DFT results

bare W(110) versus amorphous Si3N4 with 4.3 NH2 and 4.3 NH per nm², initial uptake of tetrakis(ethylmethylamido)hafnium after the inhibitor 3-hexyne (100 Pa; a full layer wherever it stays), precursor at 10 Pa | transition-state theory on rev-vdW-DF2//r²SCAN+rVV10 (no better than guessing on published processes) (remark: this method missed its lab check on sticking probabilities; first steps on ideal surfaces, not a film's selectivity; one patch of a glass that a learned potential made; the slab has a lower form; this approach missed its lab check on selectivity; uptake on W(110) is rough) | log10 of the uptake rate on W(110) over that on Si3N4 (150 °C): -25.0 | log10 of the uptake rate on W(110) over that on Si3N4 (250 °C): -20.6 | log10 of the uptake rate on W(110) over that on Si3N4 (350 °C): -17.7